1. AgHf2Ni (No. 225): RPA@r2SCAN formation enthalpy -0.04 eV/atom
2. ordered Cs0.5Rb0.5HS (No. 6): GGA-PBEsol formation enthalpy -0.80 eV/atom